Simulation summary

CHCHCHCHCHCH adsorbate on Mo(110) by rev-vdW-DF2 => d(C_ads–Mo_surf), shortest 2.17 Å, d(H_ads–Mo_surf), shortest 2.08 Å, length of the C–H bond in the adsorbed state 1.15 Å, longest carbon-carbon bond length in the adsorbate 1.48 Å